Calculated properties

formula & case & functional & remark & out-of-plane polar displacement of cations relative to anions at the film centre (magnitude) [angstrom] \\
\hline
antipolar Pbca ZrO2 (100) slab in vacuum (7 cation layers) & clean slab, indexed to a 10.1 × 5.3 × 5.1 Å bulk cell & r2SCAN+rVV10 & not checked against measurements & 0.001 \\